tetragonal Al$_{2}$CaO$_{6}$Zr (No. 123) | r²SCAN | calculated direct band gap 2.854 eV
monoclinic silicon diselenide (SiSe$_{2}$) (No. 5), (001) biaxial strain, ε = -2% | PBEsol | calculated direct band gap 1.606 eV